DFT results

| crystal | space group | system | experiment | method | remark | result |
|---|---|---|---|---|---|---|
| RuO2 | P42/mnm | ε_[100] = +0.5%, uniaxial | - | PBEsol+DMFT | - | largest screened d-shell local moment in the paramagnetic phase 0.663 Bohr magnetons; max. instantaneous d moment 1.665 Bohr magnetons; QP mass enhancement 1.692 |
| ZnSnF6 | R-3 | - | - | HSE06 | - | mean atomic volume 12 Å³ per atom |
| Mg2Si | Fm-3m | ε_biax = +1% in the (110) plane | unstrained Mg2Si (antifluorite, Fm-3m): band gap 0.77 eV (0 K) | r2SCAN0 | - | calculated bandgap energy 1.3 eV |
| Ti2CoAl3 | R-3m | at 4 gigapascals | - | r2SCAN | - | mean atomic volume 14 Å³ per atom |
| CoMoN2 | P63/mmc | - | - | r2SCAN | without LO-TO splitting | highest phonon wavenumber at q = 0 (without LO–TO splitting) 702 1/cm |
| SnSi4C3Ge2 | Cm | - | - | HSE06 | - | DOS within ~0.2 eV of E_F 0.034 states/eV per atom |
| Mo3Cu2Al3 | P3m1 | - | - | r2SCAN | - | mass per unit volume 6.714 g cm⁻³; avg. NN distance r_NN 2.520 angstrom; unit cell dimension a 4.267 angstrom; cell length c 7.778 angstrom; average Mo-site bond length (first coordination sphere) 2.820 angstrom |
| GdGa3O6 | R3 | under uniaxial strain of +2.4% in the [0001] direction, other dimensions fixed | - | r2SCAN | - | net spin moment 0.7 μB/atom |
| Li3PO4 | I-42m | - | - | GAM | - | C33 102.9 GPa; C44 62.26 GPa; Poisson's ratio from the Hill-averaged bulk and shear moduli 0.241; v_L (polycrystal) 7.330 km/s; v_t (polycrystal) 4.282 km/s; elastic-constant Debye temperature T_D 655.6 K |
| ordered Sr0.75Ca0.25S | Cmmm | - | - | r2SCAN | - | mean atomic volume 27 Å³ per atom |
| BaGe3Si | I4mm | - | - | HSE06 | - | calculated bandgap energy 0.0 eV |
| Cs2PbI4 | C2/m | - | - | PBEsol | - | mean atomic volume 46 Å³ per atom |
| Hf2N2Se | P63/mmc | ε_biax = -0.75% in the (0001) plane | - | DSH | - | calculated bandgap energy 1.6 eV |
| ordered Mg0.2Cd0.8Te | R3m | - | - | HSE06 | - | ΔH_f -0.7 eV/atom |
| Ga2BP3 | Imm2 | - | - | M11-L | - | harmonic average of the effective mass of holes over crystal directions 0.266 m_0 |
| VSn2S6 | R-3 | - | - | rVV10 | - | mean atomic volume 22 Å³ per atom |
| Sc2H2IBr3 | P3m1 | - | - | r2SCAN+D3(BJ) | - | mean atomic volume 20 Å³ per atom |
| ordered Al0.875In0.125 | Fm-3m | - | - | r2SCAN | - | mean atomic volume 17 Å³ per atom |
| TiTaW2Si2 | Fmm2 | - | - | r2SCAN | - | mean atomic volume 15 Å³ per atom |
| ilmenite LiNbO3 | - | - | LiNbO3 (R3c): smallest direct gap 3.8 eV (single crystal, optical absorption) | MGGAC | - | calculated smallest direct gap 4.686 eV |
| TaTiCo4Al4 | Cmmm | - | - | rVV10+SOC | - | DOS within ~0.4 eV of E_F 0.875 states/eV per atom; largest local magnetic moment (spin contribution) 1.368 Bohr magnetons; maximum absolute local orbital moment 0.049 Bohr magnetons |
| WN | Pnma | - | - | HISS | doubtful: it includes the strain energy of another functional's geometry | E − E(Cm) 193.9 meV atom⁻¹ |
| CrCo5 | Cmmm | - | - | PBEsol | doubtful | lowest optical phonon frequency at Γ (imaginary shown as negative) 187.1 1/cm |
| MgNi | P4/mmm | - | - | PBEsol | - | mean atomic volume 14 Å³ per atom |